Calculated properties

Compound, Symmetry, Case, Functional, Remark, Result
CoCu3Ni, Cm, -, PET-OMat-S (machine-learned potential), -, θ_D from elastic constants 397.7 K
CuGa3Al2O8, Imm2, "N at the O position (N_O) (next to 2 Al and 2 Ga), 1 in 16", SevenNet-0+D3(BJ) (machine-learned potential), -, ΔE_sub 2.6 eV
V7Ge, I4/mmm, -, r2SCAN+SOC, -, mean density of states in a window of roughly ±0.2 eV centred on E_F 1.282 states/eV per atom
TiSiO4, P-421m, "(100) facet, 4.4 Å film", HSE12, -, IP 9.6 eV
La2BiSbO8, C2, -, HSE, -, optical absorption threshold at 10 per micron 3.946 eV; optical reflectivity at a wavelength of 589 nm 11.69 %; 589 nm refractive index 2.039; imaginary part of the refractive index at 589 nm 0.000; 193 nm refractive index 2.097; imaginary part of the refractive index at 193 nm 0.282
TaMo2Si6, C222, "neutral Si monovacancy (V_Si) (next to 2 Mo, 5 Si and 3 Ta), 36-atom cell", r2SCAN+SOC, -, mean density of states in a window of roughly ±0.4 eV centred on E_F 0.338 states/eV per atom
TaSi2C3, Cm, "Sc at the Ta position (Sc_Ta) (site 2 of 2), 1 in 6", r²SCAN, -, ΔE_sub -1.4 eV
Y3Au4Si4, Immm, -, HISS, -, mean density of states in a window of roughly ±0.4 eV centred on E_F 0.257 states/eV per atom
CsHO, Pnma, "(100) surface, 8.8 Å film", GGA-PBEsol, -, calculated band-gap energy 2.8 eV
Ba2Au5Ga, I4mm, "(100) surface, 9.8 Å film", r²SCAN, -, mean nearest-neighbour distance 2.753 angstrom; z_max − z_min of the slab's atomic positions 9.615 angstrom; smallest interatomic separation 2.501 angstrom
Sn2PtSe6, P-31m, "sheet, 2 layers", optB88-vdW, -, conduction band minimum below the vacuum level 4.8 eV
Au3Ag2Bi3, P63/mcm, "In substituting for Ag, 1 in 8", HSEsol, -, mean density of states in a window of roughly ±0.4 eV centred on E_F 0.314 states/eV per atom
V5Pd7, C2/m, "(110) surface, 10.3 Å film", r²SCAN, -, mean density of states in a window of roughly ±0.2 eV centred on E_F 0.967 states/eV per atom
Mg3Y3Pt2Al, P31m, "neutral Pt monovacancy (V_Pt), 54-atom cell", HSE, -, mean density of states in a window of roughly ±0.4 eV centred on E_F 0.585 states/eV per atom
Ta4V3, P6/mmm, "neutral Ta-on-V antisite, 28-atom cell", r²SCAN, doubtful: the result may have an error that comes from the set-up or the analysis, average outward relaxation of the first-neighbor shell around the defect 0.063 angstrom
MgYPt2, P4/mmm, -, PET-MAD-S 1.6 (machine-learned potential), doubtful: it relaxed to a cell whose proportions differ from the given one's by over 8%, average volume per atom 19 Å^3/atom
CdI2-type TiTe2, -, "Bi at the Ti position (Bi_Ti), 1 in 9", HSE06+D3(BJ), -, ΔE_sub 3.1 eV
Hf2Pt2S3Se5, -, "Te substituting for S (site 1 of 3) in a sheet, 1 in 9", HSE, -, IP 6.1 eV
SrCuAsF, P4/nmm, -, MS1, -, calculated band-gap energy 0.0 eV
Nb2GaC MAX phase, -, "Cd at the Ga position (Cd_Ga), 1 in 8", r²SCAN, -, ΔE_sub 1.1 eV
Y3RhGa3Sn2, P-62m, "(10-10) surface, 18.6 Å film", N12, doubtful: it includes the strain energy of another functional's geometry, surface energy σ 1.0 J/m^2
BaCaMgZn, F-43m, "neutral Mg antisite on the Ca site (Mg_Ca), 32-atom cell", r²SCAN, -, mean density of states in a window of roughly ±0.4 eV centred on E_F 0.814 states/eV per atom
LaV6Sn6, P6/mmm, "(10-11) surface, 12.7 Å film", HSE, doubtful: it includes the strain energy of another functional's geometry, surface energy σ 1.5 J/m^2
Ir2Co, C2/m, "(100) facet, 9.3 Å film", GGA-PBEsol, -, surface energy σ 3.3 J/m^2